Simulation summary

| Crystal | Symmetry | Case | Functional | Remark | Result |
|---|---|---|---|---|---|
| CoAl3 | #136 | neutral vacant Al site (2-fold site), 32-atom supercell | r²SCAN | - | density of states within about 0.4 eV of the Fermi level 0.320 states/eV per atom |
| TaCo6Al | #187 | neutral Ta-on-Co antisite defect (site 1 of 2), 24-atom supercell | PBEsol | - | density of states within about 0.4 eV of the Fermi level 1.244 states/eV per atom; net spin moment of the cell 0.001 μB; largest spin moment on one atom 0.000 μB |
| Ta3MoN2 | #156 | P incorporated on the N sublattice (next to 6 Ta), site fraction 1/8 | HSEsol | doubtful: the cell isn't fully relaxed | density of states within about 0.4 eV of the Fermi level 0.439 states/eV per atom |
| HfNb3WC5 | #160 | neutral Hf-on-Nb antisite defect (site 1 of 3), 40-atom supercell | r²SCAN | - | density of states within about 0.4 eV of the Fermi level 0.305 states/eV per atom |
| Hf2Zn | #139 | Ti incorporated on the Hf sublattice, site fraction 1/18 | PBEsol | - | density of states within about 0.4 eV of the Fermi level 0.756 states/eV per atom |
| Sc6Au5Ga | #12 | neutral vacant Au site (12-fold site), 36-atom supercell | r²SCAN | - | density of states within about 0.4 eV of the Fermi level 0.691 states/eV per atom |
| SnPt4Se10 | P-3m1 | neutral Se-on-Pt antisite (site 2 of 2), 45-atom cell | r²SCAN+D3(BJ) | - | density of states within about 0.4 eV of the Fermi level 0.151 states/eV per atom |
| In6As5Sb | #2 | - | HSE06 | - | density of states within about 0.4 eV of the Fermi level 0.404 states/eV per atom |
| Ca2PtAu | P4/mmm | - | HSE12s | - | density of states within about 0.4 eV of the Fermi level 0.363 states/eV per atom |
| Au4Zn3In | Pmma | Pb substituting for In, 1 in 4 | PBEsol | - | density of states within about 0.4 eV of the Fermi level 0.266 states/eV per atom |
| Co6ZrSi4 | #187 | neutral Si-on-Co antisite defect (12-fold site), 33-atom supercell | TASK | - | density of states within about 0.4 eV of the Fermi level 0.554 states/eV per atom |
| FeZn2Al3Ga3 | #189 | - | r²SCAN | - | density of states within about 0.4 eV of the Fermi level 0.426 states/eV per atom |
| Pt6Pd2Cu | #187 | - | HSE06 | - | density of states within about 0.4 eV of the Fermi level 0.783 states/eV per atom |
| HfNb5C4 | #2 | neutral Nb interstitial, 30-atom supercell | r²SCAN-L | - | density of states within about 0.4 eV of the Fermi level 0.428 states/eV per atom |
| YSi2 | P6/mmm | As substituting for Si, 12.5% As | LAK | - | density of states within about 0.4 eV of the Fermi level 0.451 states/eV per atom |
| HfZr3C2 | P-3m1 | N substituting for C (next to 6 Zr), 1 in 12 | PBEsol | doubtful: the average over energy may be far from the value at the Fermi level itself, and can even change the other way | density of states within about 0.4 eV of the Fermi level 0.800 states/eV per atom |